Computed values

According to HSE06, Ti4ZnN3 (P63/mmc) has a density of states within about 0.4 eV of the Fermi energy of 0.347 states/eV per atom.